Simulation summary

Task: estimate the MACE-MPA-0 (machine-learned potential) result for Al2CO in I-42d.
Answer: VRH shear modulus G 84.27 GPa, VRH Young's modulus 214.0 GPa, C11 211.8 GPa, C12 125.5 GPa, C13 111.9 GPa and C33 280.1 GPa

Task: estimate the PET-MAD-S 1.6+D3(BJ) (machine-learned potential) result for Ga7P3AsSb3 in No. 160.
Answer: VRH shear modulus G 38.64 GPa, VRH Young's modulus 96.55 GPa, C11 118.8 GPa, C12 36.97 GPa, C13 32.19 GPa and C33 138.2 GPa

Task: estimate the PET-OMat-S (machine-learned potential) result for MgCu2SnTe4 in No. 111.
Answer: VRH shear modulus G 16.44 GPa, VRH Young's modulus 43.62 GPa, C11 55.16 GPa, C12 34.76 GPa, C13 35.46 GPa and C33 56.28 GPa

Task: estimate the PBEsol result for ordered Sc0.4In0.6N in No. 44.
Answer: VRH shear modulus G 47.34 GPa, VRH Young's modulus 127.7 GPa, VRH Poisson's ratio 0.348, longitudinal sound velocity v_l (polycrystalline) 6.021 km s⁻¹ and polycrystalline shear wave velocity 2.904 km s⁻¹

Q: What does MACE-MPA-0 (machine-learned potential) give for Sn5Si2C in No. 35 (remark: doubtful: it relaxed to a cell whose proportions differ from the given one's by over 8%)?
A: The VRH shear modulus G is 8.28 GPa, the VRH Young's modulus is 23.64 GPa, the VRH Poisson's ratio is 0.429, the longitudinal sound velocity v_l (polycrystalline) is 3.511 km s⁻¹, the polycrystalline shear wave velocity is 1.241 km s⁻¹ and the θ_D from elastic constants is 142.5 K.

Task: estimate the PET-OMAD-S (machine-learned potential) result for Ca2AsI in No. 166.
Answer: VRH shear modulus G 19.51 GPa, VRH Young's modulus 48.04 GPa, C11 64.89 GPa, C12 17.84 GPa, C13 15.40 GPa and C33 45.40 GPa

Task: estimate the EAM (force field) result for ZrNiAuAl in P-3m1.
Answer: VRH shear modulus G 11.55 GPa, VRH Young's modulus 33.48 GPa, C11 114.8 GPa, C12 108.8 GPa, C13 92.65 GPa and C33 171.7 GPa

Q: What does PET-MAD-S 1.6 (machine-learned potential) give for RuWO5 in No. 38?
A: The VRH shear modulus G is 87.51 GPa, the VRH Young's modulus is 228.5 GPa, the VRH Poisson's ratio is 0.306, the longitudinal sound velocity v_l (polycrystalline) is 6.828 km s⁻¹, the polycrystalline shear wave velocity is 3.612 km s⁻¹ and the θ_D from elastic constants is 512.5 K.